According to r2SCAN meta-GGA, F on O's site next to In on Ga's site in β-Ga2O3 in C2/m (charge +1, on the Ga site with 6 O at 1.94 to 2.07 Å and the O site with 3 Ga at 1.84 to 1.94 Å, atom: F with 2 Ga at 1.93 to 2.19 Å and 1 In at 2.23 Å, part of the defect) has a Bader charge of F (ground state) of -0.79 e. At the r2SCAN meta-GGA level, the fluorine-boron pair (F_O–B_Be) in wurtzite BeO (charge 0, atom: F with 3 Be at 1.66 to 1.72 Å, part of the defect) shows a Bader charge of F (ground state) of -0.93 e. According to r2SCAN on r2SCAN+rVV10 geometries, an F atom (in F5W; bonded to W, and to Hf of the surface) of reacted WF6 (split into F5H2NW (with NH2 from the slab, on Hf and O) and F (on Hf)) on aminated monoclinic HfO2(001), with 3.8 bridging NH2 and 3.8 bridging OH per nm² (coverage 0.95 per nm²) (remark: the surface is metastable, as it has a lower form; other products may be lower) has a Bader charge of F (ground state) of -0.71 e, a Bader charge of F (with the core hole, counting its charge) of -0.02 e and an adsorbate's gain of Bader electrons with the core hole (which overstates the charge transfer) of 0.32. According to r2SCAN meta-GGA, F trapped at a vacancy of Ti in TiRu in Pm3̄m (F coordination: 1 Ru + 4 Ti, one Ru relocated (Ru site → Ti site)) has a Bader charge of F of -0.83 e and a Bader volume of F of 9.2 Å³.